Calculated properties

r2SCAN gives the 6 Ga atoms in amorphous In-Ga-Zn oxide (In:Ga:Zn = 5:1:6) (defect-free, quenched sample 7) (remark: not checked against measurements; a learned potential made the glass) a std dev of initial-state ΔBE(Ga 1s) over atomic sites of 0.34 eV, a lowest initial-state Ga 1s BE shift relative to the site average of -0.64 eV and a highest initial-state Ga 1s binding energy minus the mean for the same atoms of 0.36 eV.